Q: What does DFT (r2SCAN) give for Ca on Zr's site next to Sr on Zr's site in monoclinic ZrO2 in P21/c (remark: the host may rearrange around Ca_Zr–Sr_Zr(-2))?
A: The metastable trap level Et − Ev (2-/-) is 0.42 eV and the metastable trap level Et − Ev (3-/2-) is 1.52 eV.